First-principles data

With one-shot HSE06 on r2SCAN+rVV10 orbitals and geometries, we obtain for an m-HfO2 (-111) slab in vacuum (P21/c, 3 cation layers) (in-plane lattice relaxed, with areas as cut, bare) (remark: not checked against measurements; the k-mesh can miss a band edge) an ionisation potential averaged over the two faces of 7.66 eV, an average electron affinity (EA) of the top and bottom surfaces of 2.07 eV and a computed Eg (counting any surface states) of 5.6 eV. Calculations on a slab model of the orthorhombic Pca21 ZrO2 (011) surface (free-standing, 8 cation layers) (polar axis c, with 5 H2O taken up on each face per 38 Å² cell) with r2SCAN+rVV10 (remark: the same calculation in HSE06 missed its lab check; some molecules are loosely bound and turn easily; sensitive to the arrangement of H; the k-mesh can miss a band edge) yield a bulk-referenced IP on the positive side of the polarization of 5.24 eV and an E_vac − E_VBM(bulk) at the negative polar surface of 7.31 eV. Calculations on a slab model of the orthorhombic Pca21 Hf0.5Zr0.5O2 (001) surface (free-standing, 3 cation layers) (polar axis c, Hf and Zr in alternate planes, with 2 H2O taken up on each face and 1 × (H⁺ taken off on the positive face and H⁺ added on the negative face) per 26 Å² cell) with r2SCAN+rVV10 (remark: not checked against measurements; sensitive to the arrangement of H; the k-mesh can miss a band edge) yield an ionization potential of the positively poled surface of 6.08 eV, a VBM depth below the vacuum level of the negative polar face of 5.61 eV, an electron affinity of the positive polar surface of 1.45 eV, an EA of the negatively polarized surface of 0.98 eV and a computed Eg (counting any surface states) of 4.6 eV.